Simulation summary

rhombohedral Zn5SSe4 (space group R3m, No. 160); r2SCAN meta-GGA; electron band mass: 0.15 m_0
rhombohedral WSTe (space group R3m, No. 160), pressurized to 4 GPa; PBE+D3(BJ); volume per atom: 19 Å³ per atom